Simulation summary

At the PBEsol level, Ba$_{3}$S$_{2}$Se (space group P$\bar{6}$m2) shows a ρ of 4.693 g/cm3, a mean nearest-neighbour distance of 3.179 Å, a unit cell dimension a of 4.447 Å, a c lattice constant of 11.47 Å and an average distance from the Ba site to its 6 nearest neighbors of 3.201 Å. At the PBEsol level, Cl$_{6}$Cs$_{2}$NaSb (space group P4/mmm) (P4/mmm configuration, 33% heteroatomic pairs) shows a ρ of 3.285 g/cm3 and a mean nearest-neighbour distance of 2.793 Å. According to PBEsol, half-Heusler CuMgSb (space group F$\bar{4}$3m) ((001) in-plane biaxial strain of +0.75%) has a ρ of 5.886 g/cm3, a mean nearest-neighbour distance of 2.678 Å, a shortest Mg–neighbor distance in the first coordination shell of 2.678 Å, a longest center-to-vertex distance in the Mg coordination polyhedron of 2.678 Å and a (001) out-of-plane strain of -0.625 %. At the LDA level, Ag$_{3}$Zn (space group R$\bar{3}$m) shows a ρ of 10.44 g/cm3, a mean nearest-neighbour distance of 2.722 Å, a unit cell dimension a of 2.827 Å, a c lattice constant of 26.81 Å and an average distance from the Ag site to its 12 nearest neighbors of 2.811 Å. According to PBEsol, AsCa$_{3}$N (space group Pm$\bar{3}$m) has a ρ of 3.323 g/cm3, a mean nearest-neighbour distance of 2.550 Å, a unit cell dimension a of 4.711 Å and an average distance from the As site to its 12 nearest neighbors of 3.331 Å. According to PBEsol, CGe$_{4}$Pb$_{3}$Sn$_{2}$ (space group R3m) has a ρ of 6.962 g/cm3, a mean nearest-neighbour distance of 2.551 Å, a unit cell dimension a of 4.258 Å, a c lattice constant of 52.93 Å and an average distance from the Pb site to its 4 nearest neighbors of 2.655 Å. According to PBEsol, AlCuFe$_{2}$ (space group Pmmm) has a ρ of 7.143 g/cm3, a mean nearest-neighbour distance of 2.476 Å, a unit cell dimension a of 2.544 Å, a b of 3.723 Å, a c lattice constant of 4.963 Å and an average distance from the Fe site to its 12 nearest neighbors of 2.553 Å. At the r²SCAN level, PbSn4S5 (space group I4/mmm) shows a ρ of 5.581 g/cm3, a mean nearest-neighbour distance of 2.810 Å, a unit cell dimension a of 4.133 Å, a c lattice constant of 29.34 Å and an average distance from the S site to its 6 nearest neighbors of 2.927 Å. Measurements on PbSn4S5 (montesite) find a density of 5.66 g/cm³ (natural, massive; species status uncertain). At the PBEsol level, Al$_{5}$CoCuIrTi$_{2}$ (space group Pm) shows a ρ of 6.548 g/cm3, a mean nearest-neighbour distance of 2.539 Å, a unit cell dimension a of 6.669 Å, a b of 2.890 Å, a c lattice constant of 7.229 Å and an interaxial angle β in the conventional cell of 97.02 °. According to PBE+D3(BJ), TiS$_{2}$ (titanium disulfide) (space group P$\bar{3}$m1) has a ρ of 3.457 g/cm3, a mean nearest-neighbour distance of 2.410 Å, a unit cell dimension a of 3.360 Å, a c lattice constant of 5.501 Å and a minimum distance from Ti to any other atom of 2.410 Å. Experiment gives it a density of 3.27 g/cm³ (C6) and a = 3.41 Å (CdI2 type). According to r²SCAN, ordered Sc$_{0.375}$Ga$_{0.25}$Al$_{0.375}$N (space group Pm) has a ρ of 4.027 g/cm3, a mean nearest-neighbour distance of 1.934 Å, a unit cell dimension a of 5.790 Å, a b of 3.277 Å, a c lattice constant of 10.16 Å and an interaxial angle β in the conventional cell of 90.12 °. According to PBEsol, Pd (palladium) (space group I4/mmm) has a ρ of 11.99 g/cm3, a mean nearest-neighbour distance of 2.685 Å, a unit cell dimension a of 3.226 Å, a c lattice constant of 2.831 Å and a minimum distance from Pd to any other atom of 2.685 Å. As measured, Pd (cubic, Fm-3m) has a density of 12 g/cm³ (293 K). According to PBE+D3(BJ), C$_{3}$Sn (space group P$\bar{6}$m2) has a ρ of 4.125 g/cm3, a mean nearest-neighbour distance of 1.870 Å, a unit cell dimension a of 3.239 Å, a c lattice constant of 6.855 Å and an average distance from the Sn site to its 3 nearest neighbors of 1.870 Å. At the PBE level, GeHgMg$_{2}$O$_{4}$ (space group R3m) shows a ρ of 5.600 g/cm3, a mean nearest-neighbour distance of 2.086 Å, a unit cell dimension a of 3.118 Å, a c lattice constant of 40.77 Å and an average distance from the Hg site to its 6 nearest neighbors of 2.998 Å. According to PBEsol, AlBInN$_{3}$ (space group P2$_{1}$) has a ρ of 5.435 g/cm3, a mean nearest-neighbour distance of 1.733 Å, a unit cell dimension a of 5.321 Å, a b of 4.838 Å, a c lattice constant of 5.325 Å and an interaxial angle β in the conventional cell of 119.8 °. According to PBE, Ge$_{2}$Pd$_{6}$Si (space group P$\bar{6}$2m) (P$\bar{6}$2m configuration, 42% heteroatomic pairs) has a ρ of 9.898 g/cm3, a mean nearest-neighbour distance of 2.522 Å, a unit cell dimension a of 6.662 Å and a c lattice constant of 7.087 Å.